| crystal | system | functional | r2SCAN+U energy of the highest occupied 4f state [eV] | lowest empty 4f level in r2SCAN+U [eV] |
|---|---|---|---|---|
| tetragonal Mo3Gd2O12 | U: 5, valence: 3 | r2SCAN+U, with Gd³⁺ and U = 5 eV | -4.3 | 7.1 |